Calculated properties

A neutral F interstitial in W2S3Se (P3m1) (24-atom cell, from the pure elements) was studied in DFT (LDA) (remark: doubtful: it includes the strain energy of another functional's geometry), where its defect formation enthalpy ΔHf equals 1.17 eV.
Substitutional lanthanum on the yttrium site in YRh2 (Fd-3m) (x_La = 25%) was studied in DFT-PBE, where its density of states within about 0.4 eV of the Fermi energy equals 0.734 states/eV per atom.
Sb4Se3Te2S (Pm) was studied in PBE+D3(BJ), where its formation energy from the elements equals -0.21 eV/atom.
Within DFT (LDA), ZnGeBr6 (R3) is found to have an electron effective mass of 0.45 m_e.